Task: estimate the r²SCAN result for an O atom (bonded to 1 In, 1 Ga and 1 Zn; 3.26 Å from the defect) at an O vacancy (charge 0; the missing O was bonded to 3 In and 1 Ga; nearest metals In at 1.7 Å, In at 2.2 Å, Ga at 2.2 Å, In at 2.3 Å and Ga at 3.5 Å) in a-InGaZnO4 (remark: not checked against measurements; a learned potential made the glass; it may ionize in a larger cell; with the core hole its sign may differ).
Answer: initial-state O 1s core-level binding energy shift relative to the O average in the defect-free film -0.12 eV and change in the atom's initial-state O 1s binding energy on introducing the defect 0.07 eV